DFT results

formula  space group  method  net moment [μB/atom]
MgGa  P4/mmm  r²SCAN  0.0
cubic PtCaGe  P2_13  r²SCAN  0.0
hexagonal NbAlO3  P-6m2  r²SCAN  0.0
tetragonal HgSr2Na2  P4/mmm  r²SCAN  0.0
RbSb3Te5  Pnma  r²SCAN+rVV10  0.0
hexagonal Pt2IrW3  P-6m2  r²SCAN  0.0
SrSi2B2O8  P-3  r²SCAN  0.0
tetragonal CuCaGe  P4/nmm  r²SCAN+rVV10  0.0
tetragonal PdK2I4  P4/mmm  r²SCAN+rVV10  0.0
tetragonal Cd3CaGe4P8  P-4  r²SCAN  0.0
rhombohedral H3AsO3  R-3  r²SCAN+rVV10  0.0
cubic LiAsF6  Fm-3m  r²SCAN+rVV10  0.0
hexagonal Tl2Pt3Sr  P6/mmm  r²SCAN  0.0
trigonal Cu3CsS2  P-3m1  HSE  0.0
monoclinic KH3Se2  Cm  r²SCAN  0.0
TaCoSi  P-62m  r²SCAN+rVV10  0.2